DFT results

| Crystal | Space group | Case | Functional | Remark | Density of states within about 0.4 eV of the Fermi level [states/eV per atom] |
|---|---|---|---|---|---|
| SrLaRh2N2 | P-4m2 | neutral Sr vacancy, 24-atom cell | HSE06 | doubtful | 0.286 |